Calculated properties

r2SCAN+rVV10 predicts that monoclinic LiCsAs (C2/m) has an average QTAIM atomic volume of Cs of 39.9 Å^3, an average QTAIM atomic volume of Li of 3.8 Å^3 and an average QTAIM atomic volume of As of 42.7 Å^3.

r2SCAN predicts that cubic Ni5S8 (F-43m) has an average QTAIM atomic volume of Ni of 9.8 Å^3 and an average QTAIM atomic volume of S of 19.7 Å^3.

r2SCAN gives CaZn11Si (C2/m) an average QTAIM atomic volume of Ca of 13.7 Å^3, an average QTAIM atomic volume of Zn of 15.3 Å^3 and an average QTAIM atomic volume of Si of 18.4 Å^3.

r2SCAN+rVV10 gives trigonal zirconium tungstate (P-3m1) an average QTAIM atomic volume of Zr of 10.1 Å^3, an average QTAIM atomic volume of W of 11.3 Å^3 and an average QTAIM atomic volume of O of 16.7 Å^3.

r2SCAN+rVV10 gives monoclinic H2BOF3 (P2_1/c) an average QTAIM atomic volume of H of 1.3 Å^3, an average QTAIM atomic volume of B of 1.0 Å^3, an average QTAIM atomic volume of O of 15.3 Å^3 and an average QTAIM atomic volume of F of 14.9 Å^3.

r2SCAN predicts that monoclinic Pt2Y3Ca2 (C2/m) has an average QTAIM atomic volume of Ca of 17.4 Å^3, an average QTAIM atomic volume of Y of 26.5 Å^3 and an average QTAIM atomic volume of Pt of 41.9 Å^3.

r2SCAN gives orthorhombic Ga2PtRh3 (Pmc2_1) an average QTAIM atomic volume of Rh of 15.4 Å^3, an average QTAIM atomic volume of Pt of 17.1 Å^3 and an average QTAIM atomic volume of Ga of 10.4 Å^3.

r2SCAN+U gives rhombohedral TlVS2O8 (R-3) an average QTAIM atomic volume of Tl of 30.7 Å^3, an average QTAIM atomic volume of V of 8.0 Å^3, an average QTAIM atomic volume of S of 3.5 Å^3 and an average QTAIM atomic volume of O of 15.0 Å^3.

r2SCAN+U predicts that tetragonal CrInSbO6 (P4_2nm) has an average QTAIM atomic volume of In of 11.1 Å^3, an average QTAIM atomic volume of Cr of 7.0 Å^3, an average QTAIM atomic volume of Sb of 9.1 Å^3 and an average QTAIM atomic volume of O of 12.4 Å^3.

r2SCAN predicts that rhombohedral Al2Ni7Y3 (R-3m) has an average QTAIM atomic volume of Y of 14.8 Å^3, an average QTAIM atomic volume of Ni of 16.9 Å^3 and an average QTAIM atomic volume of Al of 7.9 Å^3.

r2SCAN predicts that tetragonal PdRhV2 (P4/mmm) has an average QTAIM atomic volume of V of 10.3 Å^3, an average QTAIM atomic volume of Rh of 17.4 Å^3 and an average QTAIM atomic volume of Pd of 17.1 Å^3.

r2SCAN gives orthorhombic ordered K0.25Na0.75F (Cmmm) an average QTAIM atomic volume of K of 17.1 Å^3, an average QTAIM atomic volume of Na of 8.4 Å^3 and an average QTAIM atomic volume of F of 17.1 Å^3.

r2SCAN+U gives triclinic V2NbO6 (P1) an average QTAIM atomic volume of Nb of 10.0 Å^3, an average QTAIM atomic volume of V of 7.5 Å^3 and an average QTAIM atomic volume of O of 13.0 Å^3.

r2SCAN gives tetragonal ZnCuCa2 (P4/mmm) an average QTAIM atomic volume of Ca of 15.1 Å^3, an average QTAIM atomic volume of Cu of 30.6 Å^3 and an average QTAIM atomic volume of Zn of 32.0 Å^3.

r2SCAN+rVV10 gives K2CdBrCl3 (Immm) an average QTAIM atomic volume of K of 23.5 Å^3, an average QTAIM atomic volume of Cd of 15.3 Å^3, an average QTAIM atomic volume of Br of 34.9 Å^3 and an average QTAIM atomic volume of Cl of 36.7 Å^3.

r2SCAN predicts that TeO3 (Pna21) has an average QTAIM atomic volume of Te of 8.6 Å^3 and an average QTAIM atomic volume of O of 13.2 Å^3.

r2SCAN gives CaAg(SeO3)2 (C2/c) an average QTAIM atomic volume of Ag of 18.6 Å^3, an average QTAIM atomic volume of Ca of 12.1 Å^3, an average QTAIM atomic volume of Se of 15.7 Å^3 and an average QTAIM atomic volume of O of 14.7 Å^3.

r2SCAN predicts that cubic PdRhMgY (F-43m) has an average QTAIM atomic volume of Y of 13.9 Å^3, an average QTAIM atomic volume of Mg of 6.0 Å^3, an average QTAIM atomic volume of Rh of 27.1 Å^3 and an average QTAIM atomic volume of Pd of 25.4 Å^3.

r2SCAN gives trigonal Zn2Li4F9 (P-3c1) an average QTAIM atomic volume of Li of 2.9 Å^3, an average QTAIM atomic volume of Zn of 8.1 Å^3 and an average QTAIM atomic volume of F of 13.3 Å^3.

r2SCAN predicts that Y4IrSe2S (Imma) has an average QTAIM atomic volume of Y of 15.6 Å^3, an average QTAIM atomic volume of Ir of 34.4 Å^3, an average QTAIM atomic volume of Se of 32.6 Å^3 and an average QTAIM atomic volume of S of 28.4 Å^3.

r2SCAN predicts that Eu2Be2GeO7 (P-421m) has an average QTAIM atomic volume of Eu of 14.9 Å^3, an average QTAIM atomic volume of Be of 1.4 Å^3, an average QTAIM atomic volume of Ge of 7.2 Å^3 and an average QTAIM atomic volume of O of 13.8 Å^3.

r2SCAN predicts that monoclinic SnAlY2 (P2_1/m) has an average QTAIM atomic volume of Y of 18.6 Å^3, an average QTAIM atomic volume of Al of 28.9 Å^3 and an average QTAIM atomic volume of Sn of 39.5 Å^3.

r2SCAN+rVV10 gives Cs3VO3Se (P21/m) an average QTAIM atomic volume of Cs of 35.4 Å^3, an average QTAIM atomic volume of V of 8.3 Å^3, an average QTAIM atomic volume of O of 18.2 Å^3 and an average QTAIM atomic volume of Se of 40.8 Å^3.

r2SCAN+U gives Ca2VWO6 (C2/m) an average QTAIM atomic volume of Ca of 11.8 Å^3, an average QTAIM atomic volume of V of 8.7 Å^3, an average QTAIM atomic volume of W of 8.6 Å^3 and an average QTAIM atomic volume of O of 12.7 Å^3.

r2SCAN predicts that orthorhombic Sn2TaTi3 (Cmmm) has an average QTAIM atomic volume of Ti of 12.4 Å^3, an average QTAIM atomic volume of Ta of 21.9 Å^3 and an average QTAIM atomic volume of Sn of 25.3 Å^3.

r2SCAN gives monoclinic SnPt2Ge2 (C2/m) an average QTAIM atomic volume of Pt of 21.6 Å^3, an average QTAIM atomic volume of Sn of 19.7 Å^3 and an average QTAIM atomic volume of Ge of 16.0 Å^3.

r2SCAN gives tetragonal Ni2CaP4 (I4/mmm) an average QTAIM atomic volume of Ca of 14.1 Å^3, an average QTAIM atomic volume of Ni of 13.2 Å^3 and an average QTAIM atomic volume of P of 18.5 Å^3.

r2SCAN+rVV10 gives KPbGeBr5 (C2/c) an average QTAIM atomic volume of K of 22.6 Å^3, an average QTAIM atomic volume of Pb of 25.6 Å^3, an average QTAIM atomic volume of Ge of 20.6 Å^3 and an average QTAIM atomic volume of Br of 39.9 Å^3.

r2SCAN predicts that AgCu2TaS4 (I-42m) has an average QTAIM atomic volume of Ag of 20.6 Å^3, an average QTAIM atomic volume of Cu of 13.7 Å^3, an average QTAIM atomic volume of Ta of 15.0 Å^3 and an average QTAIM atomic volume of S of 24.5 Å^3.

r2SCAN gives orthorhombic Zn2Mg10Sr (Fmmm) an average QTAIM atomic volume of Sr of 22.2 Å^3, an average QTAIM atomic volume of Mg of 15.8 Å^3 and an average QTAIM atomic volume of Zn of 42.1 Å^3.

r2SCAN gives tetragonal Ni5CrSb (P4/mmm) an average QTAIM atomic volume of Cr of 9.7 Å^3, an average QTAIM atomic volume of Ni of 12.1 Å^3 and an average QTAIM atomic volume of Sb of 20.2 Å^3.

r2SCAN predicts that orthorhombic PdNi5 (Cmmm) has an average QTAIM atomic volume of Ni of 10.7 Å^3 and an average QTAIM atomic volume of Pd of 14.6 Å^3.